First-principles data

According to r2SCAN meta-GGA, F6NdPr in Pmc2_1 has a calculated density of 6.09 g/cm^3 and a decomposition energy ΔEd (compound minus competing phases) of 4 meV atom⁻¹.

At the r2SCAN+rVV10 level, Cl8RbSc8 in R-3m shows a calculated density of 2.67 g/cm^3, a decomposition energy ΔEd (compound minus competing phases) of -9 meV atom⁻¹, a cohesive energy per atom of 4.37 eV atom⁻¹ and a DOS(EF) of 0.14 per eV per atom.

According to r2SCAN meta-GGA, Ge2NTi2 in P6_3mc has a calculated density of 6.11 g/cm^3, a cohesive energy per atom of 5.20 eV atom⁻¹ and a DOS(EF) of 0.527 per eV per atom.

According to optB86b-vdW, Cl4HIn5O6 in P2_1/m has a calculated density of 4.75 g/cm^3 and a decomposition energy ΔEd (compound minus competing phases) of 28 meV atom⁻¹.

At the r2SCAN+rVV10 level, B2C4CsN in Amm2 shows a calculated density of 3.09 g/cm^3, a decomposition energy ΔEd (compound minus competing phases) of 44 meV atom⁻¹, a cohesive energy per atom of 6.58 eV atom⁻¹ and a DOS(EF) of 0.02 per eV per atom.

At the r2SCAN+rVV10 level, Ra4In7AlTe16 in Pm shows a calculated density of 5.70 g/cm^3, a decomposition energy ΔEd (compound minus competing phases) of 21 meV atom⁻¹ and a cohesive energy per atom of 3.39 eV atom⁻¹.

At the r2SCAN meta-GGA level, Co4Ga6K in Cmmm shows a calculated density of 6.11 g/cm^3, a decomposition energy ΔEd (compound minus competing phases) of 148 meV atom⁻¹, a cohesive energy per atom of 3.40 eV atom⁻¹ and a DOS(EF) of 0.41 per eV per atom.

According to r2SCAN meta-GGA, CoNi5 in P4/mmm has a calculated density of 9.26 g/cm^3, a decomposition energy ΔEd (compound minus competing phases) of 7 meV atom⁻¹, a cohesive energy per atom of 4.67 eV atom⁻¹ and a DOS(EF) of 1.05 per eV per atom.